First-principles data

Formula & Space group & Case & Method & Maximum site-projected spin moment [Bohr magnetons] & observed \\
\hline
SnCrTe$_3$ & - & 2D form & PBE+U & 3.439 & - \\
trigonal MnAsPO$_6$ & P312, No. 149 & - & PBE & 4.888 & - \\
inverse spinel Cd2SnO4 & Imma & neutral Cd vacancy (6-fold site), 28-atom cell & revPBE & 0.265 & - \\
ZrNi5 & F-43m & Co substituting for Ni (16-fold site), 1 in 20 & r²SCAN & 1.836 & - \\
L12 Fe$_3$Ge & - & (111) face, 6.2 Å film & PBE & 2.285 & - \\
rhombohedral NaGdSSe & R3m, No. 160 & (11-20) face, 4.1 Å film & PBEsol & 6.796 & - \\
Tm4CdHgS8 & F-43m & - & LDA & 1.588 & - \\
cubic erbium monophosphide & Fm-3m, No. 225 & - & PBE & 2.706 & ordered moment 5.7 μB (for Er) \\